Simulation summary

r²SCAN predicts that (111) cleavage through a layer of interstitial B in cobalt disilicide [#225] (fluorite-type structure, 2.05 B per nm² or 1 per 4 primitive cells of the plane, neutral cell, cut between atomic planes 1.53 Å apart, with Si outermost on both sides) (remark: not checked against measurements) has a change in rigid work of separation per B atom relative to the pure crystal of -0.88 eV, an ideal cleavage strength (rigid separation) of 27.5 GPa and a relative change in maximum cleavage stress compared with the pristine crystal of -10.6 %.